First-principles data

compound & case & theory & remark & result \\
\hline
(101) surface of α-cristobalite SiO2 with 4.9 Q³ silanols/nm² & band of the O-H stretch of OH bonded to Hf (the highest in wavenumber of 3 such; one mode per cell) at the reacting site before the step Hf-O-H* + Ti(OMe)4 → Hf-O-Ti(OMe)3* + MeOH (earlier: HfCl4 binds at O-H and loses Cl as HCl, then H2O replaces the grafted group's Cl with OH, releasing HCl (three times)), cell area 1.6 nm² & r2SCAN+rVV10 & - & average length of the bonds undergoing the stretching vibration 0.954 Å; bond-projected interatomic force constant in Cartesian coordinates 53.3 eV/Å² \\
(0001)-oriented β-Si3N4 with 6.0 NH2 and 6.0 NH surface species per nm² & band of the symmetric N-H stretch of hydrogen-bonded NH2 bonded to Hf and Si (one mode per cell) at the reacting site after the step N-H* + HfI4 → N-HfI3* + HI, cell area 1.5 nm² & r2SCAN+rVV10 & the product may have lower forms & average length of the bonds undergoing the stretching vibration 1.018 Å; bond-projected interatomic force constant in Cartesian coordinates 39.0 eV/Å²; H···I/N H-bond length 2.37 Å \\
Ru(0001)-(2×2)-O (hcp hollow, 1/4 ML) & band of the C-C stretch of CH bonded to two C and Pt (mixed with the bend of CH bonded to two C and Pt; C-C stretch of CH3 bonded to C; the 3rd highest in wavenumber of 3 such; one mode per cell) at the reacting site after the step Pt(MeCp)Me3 → Pt(MeCp)Me2* + Me*, cell area 1.0 nm² & DFT (PBEsol) & the product may have lower forms & average length of the bonds undergoing the stretching vibration 1.427 Å \\
a-InGaZnO4 terminated by OH at an areal density of 6.9 nm⁻² & band of the antisymmetric N-C stretch of CH2 bonded to C and N (mixed with the rock of CH3 bonded to C; one mode per cell) at the reacting site before the step O-SiH2(NEt2)* + H2O → O-SiH2(OH)* + HNEt2 (earlier: SiH2(NEt2)2 binds at O-H and loses NEt2 as HNEt2), cell area 1.2 nm² & r2SCAN+rVV10 & one small patch, and a learned potential made the glass & average length of the bonds undergoing the stretching vibration 1.472 Å; bond-projected interatomic force constant in Cartesian coordinates 17.4 eV/Å²; contribution of the assigned motion to the band 44 % \\
clean (0001) face of α-phase Al2O3 & band of the C-H stretch of CH3 bonded to Si (the lower in wavenumber of 2 such; one mode per cell) at the reacting site after the step SiMe3Cl → SiMe3* + Cl*, cell area 1.4 nm² & DFT (PBEsol) & other bonds also changed, which the equation doesn't show; the product may have lower forms & average length of the bonds undergoing the stretching vibration 1.123 Å \\
hydroxylated m-HfO2(-111) (2.3 terminal OH and 2.3 μ-OH per nm²) & band of the Hf-O stretch of OH bonded to two Hf (mixed with the bend of OH bonded to two Hf; one mode per cell) at the reacting site after the step O-H* + O-Hf(OH)3* → (O)2Hf(OH)2* + H2O (earlier: HfCl4 binds at O-H and loses Cl as HCl, then H2O replaces the grafted group's Cl with OH, releasing HCl (three times)), cell area 1.3 nm² & DFT (PBEsol) & the product may have lower forms & average length of the bonds undergoing the stretching vibration 2.033 Å \\
Al(111) (clean) & band of the Mo-C stretch of C bonded to Mo and O (one mode per cell) at the reacting site after the step Mo(CO)6 → Mo(CO)5* + CO*, cell area 1.1 nm² & rev-vdW-DF2 & the product may have lower forms & average length of the bonds undergoing the stretching vibration 2.033 Å \\
clean Si(001)-2×1 & band of the antisymmetric Si-Cl stretch of Cl bonded to Si (2 modes per cell) at the reacting site after the step SiHCl3(g) → SiCl3* + H* (at the two atoms of one dimer (bare Si and bare Ge)), 2.4 nm² cell & DFT (PBEsol) & the product may have lower forms & average length of the bonds undergoing the stretching vibration 2.053 Å \\
bare Mo(110) & band of the symmetric Mo-Cl stretch of Cl bonded to two Mo (one mode per cell) at the reacting site after the step MoCl5 → MoCl4* + Cl*, 1.1 nm² cell & r2SCAN+rVV10 & the product may have lower forms & average length of the bonds undergoing the stretching vibration 2.441 Å; bond-projected interatomic force constant in Cartesian coordinates 5.9 eV/Å² \\